MgAu3Al5 (C2/c) by ab initio molecular dynamics (r2SCAN, at a learned potential's melting point) (remark: with its light atoms made heavier) => average atomic diffusion coefficient in the melt at the calculated melting point (AIMD) 2.9 10⁻⁵ cm²/s
LaAu3Al4 (P4/mmm), temperature: melting, phases: both by ab initio molecular dynamics (r2SCAN, at a learned potential's melting point) (remark: with its light atoms made heavier) => average atomic diffusion coefficient in the melt at the calculated melting point (AIMD) 1.1 10⁻⁵ cm²/s